{"formula": "InPt₂Ti₂Sb", "sg": "I4̄2d", "case": "-1.2% (001) biaxial strain", "xc": "hybrid DFT (HSE06)", "volume per atom [Å^3/atom]": 19.3}
{"formula": "Ag₅Si₃", "sg": "C2/m", "xc": "HSE03", "DOS near EF (about ±0.2 eV) [states/eV per atom]": 0.292}
{"formula": "ordered In₀.₇₅Ga₀.₂₅As", "sg": "I4/mmm", "case": "1 GPa", "xc": "MN15-L", "DOS near EF (about ±0.2 eV) [states/eV per atom]": 0.539}
{"formula": "ordered Sn₂ZnS₁.₅Se₁.₅", "sg": "C2/m", "case": "4.5 GPa", "xc": "DFT (r2SCAN)", "volume per atom [Å^3/atom]": 21.6}
{"formula": "PbCl2F", "sg": "I4/mmm", "xc": "DFT (r2SCAN)", "theoretical smallest valence-to-conduction band gap at the same k-point [eV]": 1.465}
{"formula": "Zn₅Ag", "sg": "Cmmm", "xc": "r2SCAN+rVV10", "theoretical VBM–CBM gap [eV]": 0.00}
{"formula": "Ge3C2", "sg": "I-4m2", "case": "at 6 GPa", "xc": "rev-vdW-DF2", "theoretical VBM–CBM gap [eV]": 0.00}
{"formula": "Zn₂Pt₃Fe", "sg": "P4/mmm", "xc": "DFT (r2SCAN)", "net magnetization [μB per atom]": 0.63}
{"formula": "Ga₆Co₅Fe", "sg": "Immm", "xc": "PET-OMat-S (machine-learned potential)", "remark": "without LO-TO splitting", "highest-frequency Γ mode without LO–TO splitting [cm⁻¹]": 270}
{"formula": "PtSnZrS₆", "sg": "P3m1", "xc": "rev-vdW-DF2", "theoretical VBM–CBM gap [eV]": 0.48}
{"formula": "LuF₃ (lutetium fluoride)", "sg": "Pmmn", "case": "in the unit cell of LaF₃", "xc": "DFT (PBEsol)", "theoretical VBM–CBM gap [eV]": 5.61}
{"formula": "CrRbS₂", "sg": "C2/c", "case": "in the unit cell of RbCrSe₂", "xc": "DFT (r2SCAN)", "net magnetization [μB per atom]": 0.00}
{"formula": "Cu₃Ni₃Sc₂", "sg": "R32", "xc": "AM05", "DOS near EF (about ±0.2 eV) [states/eV per atom]": 0.590}
{"formula": "CuLaCaSSe₂", "sg": "Cmcm", "xc": "hybrid DFT (HSE06)", "theoretical smallest valence-to-conduction band gap at the same k-point [eV]": 2.194}
{"formula": "Mo₃NbTa₂", "sg": "R3̄m", "case": "in the unit cell of Hf₂NbMo₃", "xc": "DFT (r2SCAN)", "bulk modulus K [GPa]": 182}
{"formula": "CuNi₃Fe₂", "sg": "P4/mmm", "case": "+1.5% biaxial (110) strain at constant perpendicular cell length", "xc": "DFT (PBEsol)", "⟨dNN⟩ [Å]": 2.482, "min. Ni–1NN distance [Å]": 2.474, "longest Ni–X distance (X = first-shell neighbor) [Å]": 2.540}